First-principles data

compound & symmetry & functional & remark & mixing energy relative to TiCl₄ and TiBr₄ in the C2/c structure [meV atom⁻¹] \\
\hline
BrCl₃Ti & #1 & MACE-MPA-0 (machine-learned potential) & doubtful: it includes the strain energy of another functional's geometry & -2.075 \\
Br₃ClTi & #5 & MACE-MPA-0 (machine-learned potential) & doubtful: it includes the strain energy of another functional's geometry & -7.104 \\